{"formula": "ScZrGe", "sg": "P4/nmm, tetragonal", "case": "(001)-oriented surface, 7.5 Å film", "xc": "DFT-HSE06", "DOS within ~0.2 eV of E_F [states/eV per atom]": 0.312}
{"formula": "U2SbN2", "sg": "I4/mmm, tetragonal", "xc": "PBEsol+D3(BJ)-ATM", "DOS within ~0.2 eV of E_F [states/eV per atom]": 1.569, "degree of spin polarisation around E_F [%]": 96.77, "maximum atom-resolved spin moment [μB]": 1.141}
{"formula": "Sr2Pd4Sn3As", "sg": "P-4m2, tetragonal", "xc": "HSE03", "DOS within ~0.4 eV of E_F [states/eV per atom]": 0.440}
{"formula": "strontium hydride iodide (SrHI)", "sg": "P4/nmm, tetragonal", "case": "ultrathin sheet, 1 layer", "xc": "rev-vdW-DF2", "EA [eV]": 2.48}
{"formula": "Pt5Pd3", "sg": "P4/mmm, tetragonal", "case": "(110)-oriented surface, 5.9 Å film", "xc": "r²SCAN+rVV10", "remark": "doubtful: it includes the strain energy of another functional's geometry", "surface energy [J m-2]": 2.36}
{"formula": "Cd5HgSe4Te2", "sg": "P3m1, trigonal", "case": "neutral point defect V_{Te} (next to 4 Cd), 36-atom cell", "xc": "B3PW91", "calculated largest eigenvalue gap in the neighborhood of the Fermi level [eV]": 1.111, "calculated energy separation between the highest filled and lowest empty states [eV]": 1.111}
{"formula": "BaMg2O3", "sg": "Immm, orthorhombic", "case": "(100)-oriented surface, 7.1 Å film", "xc": "r²SCAN+D3(BJ)", "EA [eV]": 1.47}
{"formula": "L12 PdCu3", "sg": "Pm-3m, cubic", "case": "point defect As_{Cu}, 16.7% As", "xc": "DFT-PBEsol", "DOS within ~0.4 eV of E_F [states/eV per atom]": 0.378}
{"formula": "Nb2Zn3Ga", "sg": "R-3m", "case": "neutral Ga-on-Nb antisite, 24-atom cell", "xc": "DFT-r2SCAN", "average outward movement of the atoms coordinating the defect site [Å]": 0.033, "max. displacement of host atoms [Å]": 0.075}
{"formula": "Y2CuSe", "sg": "R-3m, rhombohedral", "xc": "SOGGA", "DOS within ~0.4 eV of E_F [states/eV per atom]": 0.737}
{"formula": "ScCuGa2", "sg": "P4/mmm, tetragonal", "case": "point defect W_{Sc}, 1 in 8", "xc": "DFT-PBEsol", "DOS within ~0.4 eV of E_F [states/eV per atom]": 0.443}
{"formula": "Ba2ScTiO6", "sg": "Fm-3m, cubic", "xc": "vdW-DF-cx", "remark": "doubtful", "E_f [eV atom⁻¹]": -3.37}
{"formula": "La2Ni2Ag", "sg": "P4/mbm, tetragonal", "case": "(101)-oriented surface, 10.1 Å film", "xc": "DFT-r2SCAN", "DOS within ~0.2 eV of E_F [states/eV per atom]": 0.736}
{"formula": "AgBiSF2", "sg": "Cmcm, orthorhombic", "xc": "r²SCAN+D3(BJ)", "E_f [eV atom⁻¹]": -1.47}
{"formula": "V3WCr", "sg": "C2/m", "case": "(110) surface, 8.7 Å film", "xc": "DFT-HSE06", "calculated energy gap [eV]": 0.00}
{"formula": "Ti4Co7Ge6", "sg": "Im-3m, cubic", "case": "point defect Si_{Co} (6-fold site), 1 in 14", "xc": "DFT-r2SCAN", "DOS within ~0.4 eV of E_F [states/eV per atom]": 0.841}